Calculated properties

- hydroxylated monoclinic HfO2(-111), with 2.3 terminal OH and 2.3 bridging OH per nm², Cl atom (bonded to Al, and to Hf of the surface; accepting an H bond from O) of intact adsorbed AlMeCl2, coverage 0.76 per nm²: HSE06 ΔSCF on r2SCAN+rVV10 geometries (remark: not checked against measurements; a bond of the surface opens) core-level Cl 2p3/2 binding-energy shift (relative to Cl bonded to Al in gaseous AlMeCl2) -1.70 eV